Calculated properties

According to rev-vdW-DF2, the transition state for diffusion of H into the Mo/Si-terminated tetragonal MoSi2(110) surface (9.3 H/nm² (5/cell), weakest-bound adatom, surface ↔ subsurface (≤ 2.15 Å deep), most stable site of each, rest on the surface) has a frequency ν of the softer of the two H vibrations perpendicular to the diffusion path, host held fixed of 786 cm⁻¹ and a higher frequency of the two H modes orthogonal to the reaction coordinate in a rigid host of 1870 cm⁻¹.
At the rev-vdW-DF2 level, the transition-state structure for H diffusing into the Ru(10-11) slab (most weakly held atom of an adsorbed H layer, 10.6 atoms per nm² (7 per cell), remainder left on the surface, between the shallow (≤ 2.15 Å) and deeper (2.15–4.3 Å) minima, both lowest-energy sites) shows a frequency ν of the softer of the two H vibrations perpendicular to the diffusion path, host held fixed of 1751 cm⁻¹ and a higher frequency of the two H modes orthogonal to the reaction coordinate in a rigid host of 1838 cm⁻¹.
At the rev-vdW-DF2 level, the H penetration TS at Ti5Si3(0001) (Si/Ti-terminated) (2.1 H/nm², most stable surface site ↔ most stable subsurface site within the top 2.15 Å) shows a frequency ν of the softer of the two H vibrations perpendicular to the diffusion path, host held fixed of 1015 cm⁻¹ and a higher frequency of the two H modes orthogonal to the reaction coordinate in a rigid host of 1023 cm⁻¹.
At the r²SCAN level, an additional H atom in a-Ru80P20 (single periodic cell, energetically preferred site, surrounded by Ru at 1.87, 1.89, 1.97, 2.04, 2.05 Å) (remark: a learned potential made the glass) shows a frequency of the lowest of three localized H vibrations with the host held fixed of 423 cm⁻¹, a frequency of the second-lowest of the three hydrogen vibrational modes with the host held fixed of 851 cm⁻¹ and a highest of the three H vibrational frequencies with host atoms fixed of 900 cm⁻¹.
At the rev-vdW-DF2 level, H in a subsurface interstitial site of stepped Rh(211) (weakest-bound H at 15.5 atoms/nm² (11/cell), most stable site at 2.15–4.3 Å depth, others still adsorbed) shows a frequency ν of the softest of the three localized H modes with the host held fixed of 588 cm⁻¹, a vibrational wavenumber of H in the frozen host (intermediate mode of three) of 597 cm⁻¹ and a highest of the three vibrational frequencies of H (host atoms fixed) of 619 cm⁻¹.
At the rev-vdW-DF2 level, H absorbed interstitially just beneath the RuAl(110) surface with Al/Ru termination (H in its lowest-energy position at 2.15–4.3 Å depth, 1.3 atoms nm⁻²) shows a frequency ν of the softest of the three localized H modes with the host held fixed of 1027 cm⁻¹, a vibrational wavenumber of H in the frozen host (intermediate mode of three) of 1031 cm⁻¹ and a highest of the three vibrational frequencies of H (host atoms fixed) of 1789 cm⁻¹.
According to rev-vdW-DF2, subsurface interstitial H under the Si/Ti-terminated TiSi(210) surface (axes b < c < a, the most weakly bound atom of an adsorbed layer of 10.3 H atoms/nm² (10 per cell), with the others left on the surface, most stable site 2.15 to 4.3 Å deep) has a frequency ν of the softest of the three localized H modes with the host held fixed of 753 cm⁻¹, a vibrational wavenumber of H in the frozen host (intermediate mode of three) of 933 cm⁻¹ and a highest of the three vibrational frequencies of H (host atoms fixed) of 1075 cm⁻¹.